Calculated properties

With r2SCAN+rVV10, we obtain for 16.4 Cl atoms nm⁻² on initially bare CoSi2(111) ending in a Si-Co-Si trilayer (in-plane supercell area: 1.10 nm2) (remark: a rebuilt layer, which a real surface needn't reach; r2SCAN+rVV10's magnetism here may be an artefact) an average Bader charge on added Cl atoms coordinated to 1 Si of -0.75 e and a d_Cl-Si (avg.), added Cl bound to 1 Si of 2.054 Å.
With r2SCAN+rVV10, we obtain for bare Co(0001) following hydrogen adsorption, 14.3 × 10¹⁴ cm⁻² H added (in-plane supercell area: 0.63 nm2) a mean Bader charge (added H bonded to 3 Co, in an hcp hollow) of -0.34 e and a mean H-Co bond length (added H bonded to 3 Co, in an hcp hollow) of 1.732 Å.